PBEsol on HSE06 geometries run on wurtzite GaN, P–P defect pair (P_N–P_N), charge +1, spin 1/2, about Cs symmetry, nucleus: P with 4 Ga at 2.23 to 2.29 Å, part of the defect and with the most spin, mean of 2 alike (remark: this charge is never the stable one) finished: spin density integrated over the atom's Voronoi cell = 0.241 electrons
r²SCAN on HSE06 geometries run on alpha-quartz SiO2, Li–Ga defect pair (Li_i–Ga_Si), charge +1, spin 1/2, about C1 symmetry, nucleus: Si with 4 O at 1.59 to 1.70 Å, 1.7 Å from the atom with the most spin (remark: HSE06, which gave the structure, may spread the hole too far) finished: spin density integrated over the atom's Voronoi cell = -0.016 electrons
PBEsol on HSE06 geometries run on 4H-SiC (P63mc), Ge on Si's site next to O on C's site, 4H polytype, charge +1, spin 1/2, on the hexagonal site of C and the quasi-cubic site of Si, about Cs symmetry, nucleus: Si with 4 C at 1.87 to 1.89 Å, 3.09 Å from the atom with the most spin, mean of 2 alike finished: spin density integrated over the atom's Voronoi cell = 0.009 electrons
PBEsol on HSE06 geometries run on diamond cubic Si (Fd-3m), Co–Sn defect pair (Co_i–Sn_Si), charge +1, spin 1, about C2v symmetry, nucleus: Co with 9 Si at 2.40 to 2.77 Å and 1 Sn at 2.85 Å, part of the defect and with the most spin finished: spin density integrated over the atom's Voronoi cell = 1.306 electrons
HSE run on monoclinic HfO2 (P21/c), Si on Hf's site next to interstitial Li, charge 0, spin 1/2, about C1 symmetry, nucleus: Si with 3 O at 1.64 to 1.67 Å and 1 Li at 2.36 Å, part of the defect and with the most spin (remark: this charge is never the stable one) finished: spin density integrated over the atom's Voronoi cell = 0.534 electrons, atomic s spin population ρ_s (PAW sphere) = 0.143 electrons, p contribution to the site's PAW-sphere spin magnetisation = 0.178 electrons, d contribution to the site's PAW-sphere spin magnetisation = 0.016 electrons
DD-PBE0 on HSE06 geometries run on zinc-blende GaAs (F-43m), Si on As's site next to a vacancy of As, charge -1, spin 1/2, about C1 symmetry, nucleus: Si with 4 Ga at 2.35 to 2.41 Å, part of the defect, 4.6 Å from the atom with the most spin (remark: this charge is never the stable one) finished: spin density integrated over the atom's Voronoi cell = 0.002 electrons
r²SCAN on HSE06 geometries run on C (Fd-3m), Au on C's site, charge -1, spin 1, about C3v symmetry, nucleus: C with 3 C at 1.47 to 1.50 Å and 1 Au at 1.91 Å, 1.91 Å from the atom with the most spin, mean of 3 alike finished: spin density integrated over the atom's Voronoi cell = 0.317 electrons
r²SCAN on HSE06 geometries run on beta-Si3N4 (P63/m), Tc on Si's site, charge -2, spin 1/2, about C1 symmetry, nucleus: Si with 4 N at 1.65 to 1.76 Å, 3.03 Å from the atom with the most spin finished: spin density integrated over the atom's Voronoi cell = 0.017 electrons
PBEsol on HSE06 geometries run on alpha-Al2O3 (R-3c), Rh-for-Al substitution, charge -3, spin 1/2, about C1 symmetry, nucleus: Rh with 3 O at 2.05 to 2.12 Å and 1 Al at 2.29 Å, part of the defect and with the most spin (remark: this charge is never the stable one) finished: spin density integrated over the atom's Voronoi cell = 0.777 electrons
PBEsol on HSE06 geometries run on B1 MgO, Hf-for-Mg substitution, charge 0, spin 1, about C2h symmetry, nucleus: Mg with 6 O at 2.07 to 2.11 Å, 3.05 Å from the atom with the most spin, mean of 2 alike (remark: another electronic state than HSE06's; not a gapped ground state in this method) finished: spin density integrated over the atom's Voronoi cell = 0.011 electrons
DD-PBE0 on HSE06 geometries run on beta-Ga2O3, Li–Ca defect pair (Li_Ga–Ca_Ga), charge -2, spin 1/2, on the Ga site with 4 O at a mean 1.84 Å and the Ga site with 6 O at a mean 2.00 Å, about C1 symmetry, nucleus: Ga with 4 O at 1.78 to 1.89 Å, 3.01 Å from the atom with the most spin finished: spin density integrated over the atom's Voronoi cell = -0.001 electrons
PBEsol on HSE06 geometries run on ZrHfO4 (Pc), Y–N defect pair (Y_Zr–N_O), polar orthorhombic phase, Hf and Zr in alternate (001) planes, charge +3, spin 1/2, on the O site with 1 Hf and 2 Zr at a mean 2.11 Å, about C1 symmetry, nucleus: Y with 7 O at 2.09 to 2.77 Å and 1 N at 2.35 Å, part of the defect, 2.35 Å from the atom with the most spin finished: spin density integrated over the atom's Voronoi cell = 0.024 electrons
r²SCAN on HSE06 geometries run on tetragonal rutile SnO2, Ag-for-Sn substitution, charge -1, spin 1, about D2h symmetry, nucleus: Sn with 6 O at 2.02 to 2.08 Å, 3.71 Å from the atom with the most spin, mean of 4 alike finished: spin density integrated over the atom's Voronoi cell = 0.001 electrons
PBEsol on HSE06 geometries run on diamond-cubic Ge, vacancy–C defect pair (V_Ge–C_Ge), at the measured lattice, charge -2, spin 1, about Cs symmetry, nucleus: Ge with 4 Ge at 2.46 to 2.52 Å, 4.87 Å from the atom with the most spin, mean of 2 alike finished: spin density integrated over the atom's Voronoi cell = 0.060 electrons
PBEsol on HSE06 geometries run on zincblende SiGe, vacancy–Sn defect pair (V_Si–Sn_Ge), an ordered alloy, charge 0, spin 1, about C3v symmetry, nucleus: Si with 4 Ge at 2.39 to 2.41 Å, 2.4 Å from the atom with the most spin, mean of 6 alike (remark: the ground state is unsure; probably depends on the cell's size) finished: spin density integrated over the atom's Voronoi cell = 0.037 electrons
r²SCAN on HSE06 geometries run on baddeleyite (ZrO2), H–Y defect pair (H_i–Y_Zr), charge -1, spin 1/2, about C1 symmetry, nucleus: Zr with 7 O at 2.14 to 2.26 Å and 1 H at 2.35 Å, with the most spin (remark: this charge is never the stable one) finished: spin density integrated over the atom's Voronoi cell = 0.322 electrons
HSE run on hexagonal La2O3 (P-3m1), Y on La's site, charge +1, spin 1/2, about C1 symmetry, nucleus: La with 7 O at 2.32 to 2.78 Å, 2.78 Å from the atom with the most spin finished: spin density integrated over the atom's Voronoi cell = -0.003 electrons, d contribution to the site's PAW-sphere spin magnetisation = -0.002 electrons
DD-PBE0 on HSE06 geometries run on hafnon (HfSiO4), Y–Y defect pair (Y_Hf–Y_Hf), charge 0, spin 1, about C2h symmetry, nucleus: Y with 8 O at 2.13 to 2.45 Å, part of the defect, 2.35 Å from the atom with the most spin, mean of 2 alike finished: spin density integrated over the atom's Voronoi cell = -0.010 electrons
PBEsol on HSE06 geometries run on wurtzite AlN, Ti–Hf defect pair (Ti_Al–Hf_Al), charge 0, spin 1, about C1 symmetry, nucleus: Hf with 4 N at 2.02 to 2.09 Å, part of the defect, 2.91 Å from the atom with the most spin finished: spin density integrated over the atom's Voronoi cell = 0.288 electrons